| compound | space group | system | theory | remark | result |
|---|---|---|---|---|---|
| tetragonal Cu₂HgSnTe₄ | I4̄2m | uniaxially strained by -2.4% along [001] | r²SCAN | - | energy relative to the unstrained cell 1.910 meV/atom; uniaxial stress, positive in tension -0.801 GPa |
| monoclinic VMoCr₂C₂ | Pm | - | GGA-PBEsol | - | volume 10.5 Å³/atom |
| tetragonal TiCo₂Al₅ | I4/mmm | - | vdW-DF-C09 | - | calculated band gap 0.00 eV |
| monoclinic Na₂Sb₂SeS₃ | C2/m | - | HSE | - | volume 23.9 Å³/atom |
| monoclinic CsKNH₅ | Cm | - | r²SCAN | - | electron effective mass 1.00 m_e |
| rhombohedral RbNa₂Ag₃P₂ | R3̄m | - | PET-OMAD-S (machine-learned potential) | - | elastic constant C44 19.04 GPa; Poisson's ratio (Hill average) 0.297; longitudinal speed of sound in a polycrystal 3.396 km/s; transverse speed of sound in a polycrystal 1.824 km/s; elastic Debye temperature 213.1 K |
| tetragonal DySnO | P4/nmm | - | GGA-PBEsol | not the ground state | volume 19.8 Å³/atom |
| tetragonal Hf₄MoC₂N₃ | I4mm | - | r²SCAN | - | volume 11.5 Å³/atom |
| orthorhombic Pt₅Ni | Cmmm | - | LAK | - | density of states within about 0.2 eV of the Fermi level 1.057 states/eV per atom; spin polarisation near the Fermi level -34.42 %; largest spin moment on one atom 1.196 μB |
| rhombohedral CaNiSi₂ | R3̄m | - | GGA-PBEsol | doubtful: differences from other cells or methods may come from unequal k-meshes, smearings or other settings | shear modulus (Hill average) 52.62 GPa; Young's modulus (Hill average) 132.3 GPa |
| spinel Y2CdS4 | Fd-3m | - | GGA-PBEsol | - | electron effective mass 0.22 m_e |
| trigonal W₃S₂Se₄ | P3m1 | uniaxially strained by +1% along [112̄0] | HSE06+D3 | - | calculated band gap 1.13 eV |
| Mg2SnHg2Se5 | R3m | - | r²SCAN | - | formation energy -0.68 eV/atom |
| Cs2InCrI6 | Fm-3m | - | r²SCAN | not the ground state | formation energy -1.23 eV/atom |
| rhombohedral C₅N₄ | R3c | +3% biaxial strain parallel to (112̄0), zero out-of-plane strain | HSE12 | - | onset of strong absorption (10 per μm) 8.411 eV; reflectance at 589 nm 5.532 %; refractive index at 589 nm 1.615; extinction coefficient at 589 nm 0.000; refractive index at 193 nm 1.843; extinction coefficient at 193 nm 0.000 |
| tetragonal Sr₂PtH₄ | I4/mmm | - | SevenNet-l3i5+D3(BJ) (machine-learned potential) | - | bulk modulus 42 GPa |